DFT results

With HSEsol, we obtain for Tl₂Sn₂O₇ (#227) a magnetic moment of 0.00 μB per atom.
With r2SCAN, we obtain for ThHf2O6 (P-31m) a density of 8.96 g/cm³, an energy above competing phases of 110 meV/atom and a cohesive energy of 7.79 eV/atom.
Calculations on the (101̄0) surface of PdPt₃Pb₄ (#164) with r2SCAN yield a surface energy of 0.69 J/m².
Calculations on the (101) surface of SrBiZnVO₆ (#62) with r2SCAN yield a surface energy of 0.69 J/m².
Calculations on Gd₂RuO₆ (#147) with r2SCAN yield a density of 7.86 g/cm³, an energy above competing phases of 44 meV/atom, a cohesive energy of 6.01 eV/atom and a states at Fermi level of 0.12 per eV per atom.
Calculations on the (10-11) surface of Hf2Au (P63/mmc) with r2SCAN yield a work function of 4.01 eV.
With HSEsol, we obtain for Ag₁₆Mg₈RuSi₇Se₃₂ (#111) a theoretical band gap of 1.20 eV.
With r2SCAN, we obtain for TiAs (#194) a shear modulus of 73 GPa and a Young's modulus of 183 GPa.
With r2SCAN, we obtain for Sc₉Co₃Ga₄ (#221) a largest atomic moment of 1.76 μB, a magnetisation of 0.05 T, a size of the spin polarisation at Fermi level of 60 % and a lead of parallel spins over the best other order of -26 meV per magnetic atom.
Calculations on Fe₂Cr₃O₁₂ (#2) with r²SCAN+U yield a magnetic moment of 0.00 μB per atom.
Calculations on the (101) surface of NaLi₃TiTeSe₃ (#62) with r²SCAN+rVV10 yield a surface energy of 0.38 J/m².
With r²SCAN+rVV10, against HSE06's band edges, we obtain for tellurium replacing iodine in Li₂AgI₃ (#12) a defect's deepest level, from the nearer band edge of 1.11 eV, a defect's acceptor level, above the valence-band top of 1.11 eV, a defect's classical barrier to capture of 1.72 eV and a peak energy of the acceptor's emission of 1.93 eV.
Calculations on RbReO₃ (#65) with r²SCANh yield a magnetic moment of 0.00 μB per atom.
With r²SCAN+D4, we obtain for CdGe₂I₂Br₄ (#164) a magnetic moment of 0.00 μB per atom.
With PBEsol, we obtain for the (101̄3) surface of HfZr₃SnB₂N₂ (#186) a surface energy of 2.23 J/m².
Calculations on ordered CuIn₀.₅Al₀.₅O₂ (#13) with the study of doping limits (r²SCAN, against HSE06's band edges) yield a p-type doping limit above the valence-band top of -0.52 eV and a n-type doping limit below the conduction-band bottom of 1.17 eV.
With G₀W₀@r²SCAN (with r²SCAN's spin-orbit coupling added), we obtain for SrGeF6 (R-3) a theoretical least direct gap by G0W0 with spin-orbit coupling of 10.98 eV and a theoretical excess of the least direct gap over the band gap by G0W0 with spin-orbit coupling of 0.00 eV.
Calculations on Y2Zr6N9 (P-31m) with r2SCAN yield a density of 6.25 g/cm³, an energy above competing phases of 48 meV/atom, a cohesive energy of 6.91 eV/atom and a states at Fermi level of 0.23 per eV per atom.
With r2SCAN, we obtain for BaPbAl4O2(BO3)4 (R-3) a density of 3.43 g/cm³, an energy above competing phases of 38 meV/atom and a cohesive energy of 6.35 eV/atom.
With r2SCAN, we obtain for the (101) surface of LiCuZnSiS4 (I-4) a surface energy of 0.53 J/m².
Calculations on the (021) surface of ordered Ta₁.₅Nb₀.₅Ni (#42) (no spin) with r2SCAN yield a surface energy of 2.94 J/m².
With r2SCAN, we obtain for La₂AgSbO₆ (#14) a volume of 14.4 Å³ per atom.
Calculations on Cs₁₁Sb₃O₁₃ (#1) (compare: mixture) with RPBE against the same mixture relaxed again yield an energy in RPBE above the mixture of its competing phases of 13 meV per atom.
Calculations on CeThO₄ (#164) with r2SCAN yield a density of 8.59 g/cm³, an energy above competing phases of 70 meV/atom and a cohesive energy of 7.43 eV/atom.